Simulation summary

Within HSE06+D3, C<sub>2</sub>H<sub>4</sub>N<sub>2</sub>Se<sub>2</sub> [P2<sub>1</sub>/c] (at the lattice parameters of C<sub>2</sub>H<sub>4</sub>N<sub>2</sub>S<sub>2</sub>) (remark: doubtful) is found to have a hole effective mass (harmonic mean over directions) of 1.371 mₑ.
Within r2SCAN meta-GGA, TiPtAu<sub>7</sub> [Imm2] is found to have a formation energy per atom of -0.14 eV/atom.
AsS<sub>3</sub>F [Pc] was studied in r2SCANh, where its calculated band-gap energy equals 2.49 eV.
IrZrTe<sub>4</sub> [P2/m] was studied in r2SCAN meta-GGA, where its DOS within ~0.2 eV of E<sub>F</sub> equals 0.413 states/eV per atom.
CoNi4 [R-3m] (-1.2% uniaxial strain along [0001]) was studied in EAM (force field), where its volume equals 11.0 Å^3/atom.
LuFeSi [Pnma] was studied in PET-OMat-S (machine-learned potential), where its volume equals 15.8 Å^3/atom.
Within rVV10, Zr2Br5Cl [Amm2] (remark: without LO-TO splitting) is found to have a highest-frequency Γ mode without LO–TO splitting of 291 cm⁻¹.
Within r2SCAN meta-GGA, MgBi [P6<sub>3</sub>/mmc] (remark: doubtful) is found to have a DOS within ~0.2 eV of E<sub>F</sub> of 0.572 states/eV per atom.